Calculated properties

- C7H17Br2MnNO4 [P21]: r2SCAN+rVV10 rigidity modulus 6.4 GPa, Young modulus 16.8 GPa, Poisson's ratio (μ) 0.31, density 2.11 g cm⁻³, bulk modulus under hydrostatic loading 14.6 GPa, A^U 0.89
- cubic AuLa₄Pd₁₂ [Im-3m]: r²SCAN rigidity modulus 24.8 GPa, Young modulus 69.6 GPa, Poisson's ratio (μ) 0.40, density 10.4 g cm⁻³, bulk modulus under hydrostatic loading 122 GPa, A^U 0.03
- orthorhombic AgNi₂Y₂ [Cmmm]: r²SCAN rigidity modulus 25.5 GPa, Young modulus 69.5 GPa, Poisson's ratio (μ) 0.36, density 6.87 g cm⁻³, bulk modulus under hydrostatic loading 82.7 GPa, A^U 0.57
- TbCu3Fe4O12 [Im-3]: r2SCAN+U rigidity modulus 103 GPa, Young modulus 266 GPa, Poisson's ratio (μ) 0.29, density 6.35 g cm⁻³, bulk modulus under hydrostatic loading 212 GPa, A^U 0.00
- Sc2Rh4ZnIn [P4/mmm]: r²SCAN rigidity modulus 74.8 GPa, Young modulus 195 GPa, Poisson's ratio (μ) 0.30, density 9.09 g cm⁻³, bulk modulus under hydrostatic loading 167 GPa, A^U 0.08
- monoclinic CuGaSTe [Cc]: r²SCAN rigidity modulus 33.1 GPa, Young modulus 85.3 GPa, Poisson's ratio (μ) 0.29, density 5.38 g cm⁻³, bulk modulus under hydrostatic loading 67.3 GPa, A^U 0.74
- Hf5GaSb3 [P63/mcm]: r²SCAN rigidity modulus 73.5 GPa, Young modulus 185 GPa, Poisson's ratio (μ) 0.26, density 12 g cm⁻³, bulk modulus under hydrostatic loading 128 GPa, A^U 0.14 [observed: density 12.398 g/cm³ (hexagonal, X-ray density)]
- orthorhombic NiO₄Pt [Cmmm]: r2SCAN+U rigidity modulus 73.8 GPa, Young modulus 195 GPa, Poisson's ratio (μ) 0.32, density 8.42 g cm⁻³, bulk modulus under hydrostatic loading 172 GPa, A^U 4.0